ωB97X-D3(BJ) gives gaseous dmap⁻ (singlet, anion of: 1-dimethylamino-2-propoxyl radical) a min. signed Hirshfeld charge on one CH3 unit of -0.13 e, a most positive Hirshfeld charge on a single CH3 group of -0.01 e, a Hirshfeld charge of the CH group of -0.08 e, a Hirshfeld charge on O of -0.53 e, a Hirshfeld charge of the CH2 group of -0.03 e and a Hirshfeld charge on N of -0.19 e.
ωB97X-D3(BJ) predicts that gaseous mmp (name: 1-methoxy-2-methyl-2-propoxyl radical) has a min. signed Hirshfeld charge on one CH3 unit of 0.01 e, a most positive Hirshfeld charge on a single CH3 group of 0.11 e, a least positive oxygen partial atomic charge (Hirshfeld) of -0.17 e, a max. Hirshfeld charge on one O atom of -0.15 e, a Hirshfeld charge of the CH2 group of 0.11 e and a Hirshfeld partial charge on the carbon bearing no hydrogen of 0.04 e.
ωB97X-D3(BJ) predicts that gaseous C5Me5H (name: pentamethylcyclopentadiene) has a min. signed Hirshfeld charge on one CH3 unit of 0.01 e, a most positive Hirshfeld charge on a single CH3 group of 0.02 e, a Hirshfeld charge on each C atom that bears no H of -0.03 e and a Hirshfeld charge of the CH group of 0.01 e.
ωB97X-D3(BJ) gives gaseous Hnacnac⁺ (doublet, cation of: N,N'-dimethyl-2,4-pentanediimine (enamine)) a min. signed Hirshfeld charge on one CH3 unit of 0.12 e, a most positive Hirshfeld charge on a single CH3 group of 0.23 e, a min. Hirshfeld charge, single C atom (no C–H bond) of 0.08 e, a max. Hirshfeld charge per C atom bearing no H of 0.13 e, a Hirshfeld charge of the NH group of 0.12 e and a Hirshfeld charge of the CH group of 0.11 e.
ωB97X-D3(BJ) gives gaseous triaz (name: the neutral radical of the 1,3-diisopropyltriazenido ligand) a min. signed Hirshfeld charge on one CH3 unit of 0.02 e, a most positive Hirshfeld charge on a single CH3 group of 0.03 e, a partial charge per CH group (Hirshfeld) of 0.05 e, a least positive nitrogen partial atomic charge (Hirshfeld) of -0.11 e, a max. Hirshfeld charge on one N atom of 0.02 e and a Hirshfeld spin population of each CH3 fragment of 0.01.
ωB97X-D3(BJ) gives gaseous HNEtMe (name: ethylmethylamine) a min. signed Hirshfeld charge on one CH3 unit of 0.01 e, a most positive Hirshfeld charge on a single CH3 group of 0.05 e, a Hirshfeld charge of the CH2 group of 0.04 e and a Hirshfeld charge of the NH group of -0.10 e.
ωB97X-D3(BJ) gives gaseous tBu-dad⁻ (doublet, anion of: 1,4-di-tert-butyl-1,4-diazabutadiene) a min. signed Hirshfeld charge on one CH3 unit of -0.05 e, a most positive Hirshfeld charge on a single CH3 group of -0.03 e, a Hirshfeld charge on each C atom that bears no H of -0.04 e, a net charge on each N atom from Hirshfeld population analysis of -0.30 e, a partial charge per CH group (Hirshfeld) of -0.05 e and a lowest Hirshfeld group spin population ρs(CH3) of 0.01.
ωB97X-D3(BJ) predicts that gaseous NHtBu (name: tert-butylaminyl radical) has a min. signed Hirshfeld charge on one CH3 unit of 0.01 e, a most positive Hirshfeld charge on a single CH3 group of 0.03 e, a Hirshfeld partial charge on the carbon bearing no hydrogen of 0.02 e, a Hirshfeld charge of the NH group of -0.08 e, a lowest Hirshfeld group spin population ρs(CH3) of 0.00 and a max Hirshfeld ρ_spin on one CH3 group of 0.05.